We ran r²SCAN+rVV10 on Bi4 Se7 Si1 (space group P-3m1, no. 164) and found that its conduction-band density-of-states effective mass is 0.26 mₑ, its effective density of states in the conduction band at 300 K is 3.3e+18 per cm³, its energy difference between the first and second conduction bands is 0.13 eV, its hole effective mass mh* is 1.0 mₑ, its hole density-of-states effective mass is 3.1 mₑ and its valence band effective density of states Nv at 300 K is 1.4e+20 per cm³.